First-principles data

| Compound | Symmetry | System | Theory | Result |
|---|---|---|---|---|
| orthorhombic YAlC | Cmcm, No. 63 | - | HISS | D(E) averaged from about 0.2 eV below to about 0.2 eV above EF 0.085 states/eV per atom |
| monoclinic Y4SeTe5 | C2/m, No. 12 | (010) plane strained biaxially by -2.4% | PBEsol | D(E) averaged from about 0.2 eV below to about 0.2 eV above EF 0.180 states/eV per atom; ΔE vs. the undeformed cell 8.423 meV/atom; mean biaxial stress (tension positive) -1.804 GPa |
| Au2AgSn4 | R-3m | at 6 GPa | AM05 | D(E) averaged from about 0.2 eV below to about 0.2 eV above EF 0.384 states/eV per atom |
| trigonal SrRu2Se6 | P-31m, No. 162 | - | r2SCAN | D(E) averaged from about 0.2 eV below to about 0.2 eV above EF 0.323 states/eV per atom; shear modulus (VRH average) 37.00 GPa; VRH Young's modulus 95.67 GPa; elastic tensor component C11 141.3 GPa; elastic tensor component C12 76.74 GPa; elastic tensor component C13 50.10 GPa |
| monoclinic IrNi5 | C2/m, No. 12 | +1.6% [001] uniaxial strain | PBEsol | D(E) averaged from about 0.2 eV below to about 0.2 eV above EF 1.747 states/eV per atom; electron spin polarization in an energy window around EF -33.15 %; largest local magnetic moment (spin contribution) 0.593 μ_B; ΔE vs. the undeformed cell 2.376 meV/atom; tension-positive uniaxial stress 4.277 GPa |
| rhombohedral Hf2MnCo3 | R-3m, No. 166 | (0001) plane strained biaxially by -1% | OFR2 | D(E) averaged from about 0.2 eV below to about 0.2 eV above EF 1.142 states/eV per atom; electron spin polarization in an energy window around EF -4.50 %; largest local magnetic moment (spin contribution) 2.237 μ_B |
| tetragonal FePt4Zn | P4/mmm, No. 123 | (001) in-plane biaxial strain of -4.5%, no out-of-plane cell relaxation | r2SCAN | D(E) averaged from about 0.2 eV below to about 0.2 eV above EF 0.441 states/eV per atom; electron spin polarization in an energy window around EF -24.46 %; largest local magnetic moment (spin contribution) 3.204 μ_B; orbital moment of the most magnetic element 0.045 μ_B; ΔE vs. the undeformed cell 106.8 meV/atom; mean biaxial stress (tension positive) -29.92 GPa |
| tetragonal LuCo2Ga2 | I4/mmm, No. 139 | - | AM05 | D(E) averaged from about 0.2 eV below to about 0.2 eV above EF 0.540 states/eV per atom |